Computed values

otherwise clean Ge(001)-2×1, reaction SiH2Cl* → SiHCl* + H* (decomposition of an adsorbed fragment; the group's H moves to a surface Ge atom that is three or more bonds from its site, and its Si atom bonds to a surface Ge atom that is two bonds from its site) at the two atoms of one dimer (Ge-SiH2Cl and Ge-Cl), 2.56 nm² cell
functional: HSE06-D3(BJ)//r2SCAN+rVV10
remark: not checked against measurements; the reference surface relaxed to a lower form
reaction energy for forming the product at the most favourable site found: -0.14 eV

the reaction CH3CHNCH3* → CH3CNCH3* + H* on Al-terminated NiAl(100)
functional: RPBE//rev-vdW-DF2
remark: not checked against measurements
reaction energy relative to isolated adsorbed species, without coadsorbate interactions: -0.17 eV

PF2* → PF* + F* on Co/Si-terminated CoSi2(110)
functional: RPBE//rev-vdW-DF2
remark: not checked against measurements
reaction energy relative to isolated adsorbed species, without coadsorbate interactions: -0.52 eV

dissociation of adsorbed SiH4 to adsorbed SiH3 and H on Mo(110) with 1.7 preadsorbed acetylacetonate ligands per nm², 1.75 nm² cell, acac: acetylacetonate
functional: r2SCAN+rVV10//rev-vdW-DF2
remark: not checked against measurements; the layer rearranges into a higher form than its reference, and a lower one may exist; an adsorbed state may be short-lived; it may split as it lands; the search may have missed a lower arrangement of the layer
reaction energy relative to isolated adsorbed species, without coadsorbate interactions: -0.63 eV

SiCl2F2* → SiCl2F* + F* on Si/Ti-terminated Ti5Si3(0001)
functional: rev-vdW-DF2
remark: not checked against measurements; the program warned about an electronic state
reaction energy relative to isolated adsorbed species, without coadsorbate interactions: -1.50 eV

reaction Ru(C2H5)Cl3* + H* → RuCl3* + C2H6* on the Al/Ru-terminated RuAl(110) surface
functional: r2SCAN+rVV10//rev-vdW-DF2
remark: this method puts whole depositions too far uphill; the slab's lower magnetic state isn't used
reaction energy relative to isolated adsorbed species, without coadsorbate interactions: 0.69 eV

monolayer WS2 sheet, etch step O3(g) → O (on 1 S) + O2 (near the surface, with no covalent bond to it) (O3 breaking its O-O bond), 1.39 nm² cell
functional: RPBE//r2SCAN+rVV10
remark: not checked against measurements; its electronic state is in doubt
reaction energy referenced to the separated reactants: -1.54 eV

reaction N2H4* → 2 NH2* on Rh(111) precovered with 1.3 hfac per nm², 1.57 nm² cell, hfac: hexafluoroacetylacetonate
functional: r2SCAN+rVV10//rev-vdW-DF2
remark: not checked against measurements; the slab's lower magnetic state isn't used
reaction energy relative to isolated adsorbed species, without coadsorbate interactions: -1.28 eV

α-AlF3(01-12) at its fivefold site, ligand transfer F* + AlCl(CH3)2 → Cl* + AlF(CH3)2, which hands Cl to a top Al atom (originally bonded to 5 F; already with 2 Cl in place of as many F), 1.92 nm² cell
functional: RPBE//r2SCAN+rVV10
remark: not checked against measurements; other bonds change too; the ligand ends on another atom
energy change of reaction, separated reactants to products after desorption: 0.82 eV
E_des(product): -0.23 eV

I abstraction from adsorbed SiI2N(C(CH3)(NCH(CH3)2))(CH(CH3)2) to give adsorbed SiIN(C(CH3)(NCH(CH3)2))(CH(CH3)2) and adsorbed I on the Ni/Si-terminated NiSi(010) surface (axes b < a < c)
functional: r2SCAN+rVV10//rev-vdW-DF2
remark: not checked against measurements
reaction energy relative to isolated adsorbed species, without coadsorbate interactions: -0.77 eV

amorphous InGaZnO4, reaction In-O + HF → In-F + H-O of one molecule with one In-O bond, mean over 3 typical bonds
functional: r2SCAN+rVV10
remark: this method missed its lab check on reaction energies; a learned potential made the glass; the search is unsure in glasses with a metal; at some sites the attacked bond doesn't fully break
reaction energy ΔE referenced to the isolated molecule and the bare glass, negative if favorable: -0.19 eV

Si3H8(ads) → SiH3SiH2SiH2(ads) + H(ads) on Si-terminated IrSi(011), axes b < a < c, at an Si precoverage of 7.6 nm⁻², 1.57 nm² cell
functional: rev-vdW-DF2
remark: not checked against measurements
reaction energy relative to isolated adsorbed species, without coadsorbate interactions: -0.99 eV

adsorbate-free rutile GeO2(110), etch step *GeCl2 + HCl(g) → *GeCl2-Cl + H (on 1 O) (HCl splitting its H-Cl bond; once the site has reacted with 2 HCl), 1.07 nm² cell
functional: r2SCAN+rVV10
remark: not checked against measurements; other bonds change too; sensitive to the slab's thickness
ΔE_rxn from isolated reactants to product: -0.76 eV

the reaction Al(C2H5)(Cp)* → Al(Cp)* + C2H5* on Al-terminated D023-ZrAl3(110)
functional: rev-vdW-DF2
remark: this method puts whole depositions too far uphill
reaction energy relative to isolated adsorbed species, without coadsorbate interactions: -0.11 eV

La2Si2O7 glass, reaction Si-O + CH3OH → Si-OCH3 + H-O of one molecule with one Si-O bond, at one 1.64 Å bond picked as typical, with the attacked Si bonded to 4 O, and the leaving O to 1 Si and 2 La at angles of 86° and 165° to the bond
functional: rev-vdW-DF2 on r2SCAN+rVV10 geometries
remark: the same calculation in r2SCAN+rVV10 missed its lab check on reaction energies; a learned potential made the glass; other bonds change too; the search is unsure in glasses with a metal; the molecule splits at another bond first
reaction energy ΔE referenced to the isolated molecule and the bare glass, negative if favorable: 1.12 eV

hydroxylated anatase TiO2(001) with 4.7 terminal OH/nm², reaction O-H* + O-Ti(OMe)3* → (O)2Ti(OMe)2* + MeOH (later ligand exchange; following O-H* + Ti(OMe)4 → O-Ti(OMe)3* + MeOH; the grafted Ti is bonded to one O and one OH of the surface), 1.28 nm² cell
functional: rev-vdW-DF2//r2SCAN+rVV10
remark: not checked against measurements
reaction energy to separated products at the most favorable site found: 0.69 eV

the reaction SiBr2I2* → SiBr2I* + I* on Si-terminated TiSi(210) (axes b < c < a)
functional: optB88-vdW//rev-vdW-DF2
remark: not checked against measurements; an adsorbate has partly split
reaction energy relative to isolated adsorbed species, without coadsorbate interactions: -0.85 eV

(2×1)-reconstructed Si(100) carrying one F on every dimer atom, etch step (*Si)GeF3 → *SiF + GeF2(g) (GeF2 leaving; once the site has reacted with 2 F2; Ge in place of the reacting Si atom), 1.18 nm² cell
functional: rev-vdW-DF2//r2SCAN+rVV10
remark: r2SCAN+rVV10 missed its lab check on desorption
E_rxn to the isolated products: 0.12 eV

the reaction AlHI* → AlH* + I* on Al-terminated Ni2Al3(10-11)
functional: r2SCAN+rVV10//rev-vdW-DF2
remark: this method puts whole depositions too far uphill
reaction energy relative to isolated adsorbed species, without coadsorbate interactions: -0.51 eV

HfBr4* → HfBr3* + Br* on Hf/N-terminated HfN(100)
functional: optB88-vdW//rev-vdW-DF2
remark: this method puts whole depositions too far uphill
reaction energy relative to isolated adsorbed species, without coadsorbate interactions: 0.62 eV

fluorinated rutile SnO2(110), with 4.7 terminal F and 4.7 bridging F per nm², etch step *SnF + *O + HF(g) + H2O(g) → *SnF-F + *O-H + H2O(g), where F is shared with Sn and Sn (HF splitting its H-F bond over SnF and O, with H2O as the proton's relay), 1.29 nm² cell
functional: RPBE//r2SCAN+rVV10
remark: not checked against measurements; other bonds change too; sensitive to the slab's thickness
energy of reaction at the most favorable site found, from isolated reactants to desorbed products: 1.91 eV

splitting of adsorbed SiH3Cl into adsorbed SiH3 and one chlorine adatom on Si-terminated TaSi2(10-12) with silicon predeposited at an areal density of 11.8 atoms/nm², 1.53 nm² cell
functional: rev-vdW-DF2
remark: not checked against measurements
reaction energy relative to isolated adsorbed species, without coadsorbate interactions: -1.08 eV

decomposition of adsorbed CCC to adsorbed C2 and adsorbed atomic carbon on Al/Co-terminated CoAl(110)
functional: RPBE//rev-vdW-DF2
remark: not checked against measurements; the program warned about an electronic state
reaction energy relative to isolated adsorbed species, without coadsorbate interactions: 0.18 eV

wurtzite ZnO(0001) with a bridging hydroxyl coverage of 5.6 OH/nm², reaction O-H* + O-Zn(OH)* → (O)2Zn* + H2O (condensation; following O-H* + ZnMe2 → O-ZnMe* + CH4 and then O-ZnMe* + H2O → O-Zn(OH)* + CH4; the grafted Zn is bonded to one O and one OH of the surface), 1.08 nm² cell
functional: r2SCAN+rVV10
remark: not checked against measurements; may be largely strain; the polar slab has an unscreened field
energy of reaction to the separated products: 2.03 eV
reaction energy, final state = products on the surface before desorption: 1.16 eV
energy required to desorb the gaseous product: 0.87 eV

hydroxylated α-cristobalite SiO2(101) surface with a single-silanol density of 4.9 OH/nm², etch step (*O)3SiF + HF(g) + NH3(g) → (*O)2SiF2 + *OH + NH3(g) (HF breaking the Si-O back bond, with NH3 as the proton's relay), 1.63 nm² cell
functional: rev-vdW-DF2//r2SCAN+rVV10
remark: not checked against measurements
energy change of reaction, separated reactants to products after desorption: 0.20 eV
energy of reaction at the most favorable site found, from isolated reactants to desorbed products: -0.36 eV
reaction energy from the separated reactants to the adsorbed products, before desorption: -0.41 eV

Langmuir–Hinshelwood step BH3* + Cl* → BH2* + HCl* on the (111) surface of Ir precovered with 7.8 Cl per nm², 1.03 nm² cell
functional: RPBE//rev-vdW-DF2
remark: not checked against measurements; the layer rearranges into a higher form than its reference, and a lower one may exist; an adsorbed state may be short-lived; the search may have missed a lower arrangement of the layer
reaction energy relative to isolated adsorbed species, without coadsorbate interactions: -0.39 eV

Si0.5Ge0.5(100)-(2×1), with one Cl on each dimer atom, etch step (*Ge)(*Si)SiCl2 + Cl(g) → (*Ge)SiCl3 + *Si• (Cl• breaking the Si-Si back bond; once the site has reacted with 1 Cl2), 1.22 nm² cell
functional: r2SCAN+rVV10
remark: not checked against measurements; includes the strain of a crowded layer; one random arrangement of the alloy; the path was followed in a higher electronic state; without the halogen atom's spin-orbit coupling
reaction energy referenced to the separated reactants: -2.56 eV

(CH3)2NNH2* dissociation to CH3N(CH2)NH2* + H* at the (0001) surface of cobalt
functional: r2SCAN+rVV10//rev-vdW-DF2
remark: not checked against measurements
reaction energy relative to isolated adsorbed species, without coadsorbate interactions: -0.15 eV

amorphous Al2O3 with 7.2 × 10¹⁴ F atoms/cm², etch step *AlF2 + *O + HF(g) + HF(g) → *AlF2-F + *O-H + HF(g) (HF splitting its H-F bond over AlF2 and O, with a second HF as the proton's relay), at a site with one Al that starts bonded to F at 1.65, F at 1.72, O at 1.79 and O at 1.82 Å, 1.11 nm² cell
functional: RPBE//r2SCAN+rVV10
remark: not checked against measurements; one patch of a glass that a learned potential made; one site of one small amorphous model; other bonds change too; the surface is metastable, as it has a lower form
energy of reaction for the most favourable site examined, with reactants and products at infinite separation: -1.47 eV

bare β-Ga2O3(010), etch step *OH + *OH → *O + H2O(g) (H2O forming from OH and a neighbouring OH; once the site has reacted with 2 HF), 1.37 nm² cell
functional: r2SCAN+rVV10
remark: not checked against measurements; the initial surface may have a lower form; the surface is metastable, as it has a lower form
reaction energy for infinitely separated products: 2.88 eV

CH2* → CH* + H*, Al/Cu-terminated θ-CuAl2(101)
functional: r2SCAN+rVV10//rev-vdW-DF2
remark: not checked against measurements
reaction energy relative to isolated adsorbed species, without coadsorbate interactions: 0.26 eV

elementary step MoO2Cl2* + SiCl3* → MoO2Cl* + SiCl4* on Si-terminated Mo5Si3(110)
functional: r2SCAN+rVV10//rev-vdW-DF2
remark: this method puts whole depositions too far uphill
reaction energy relative to isolated adsorbed species, without coadsorbate interactions: 0.80 eV